## ScTaAu₈ (P4/m)
PBEsol results
remark: doubtful
mixing energy relative to TaAu₄ and ScAu₄ in the I4/m structure: -26.10 meV per atom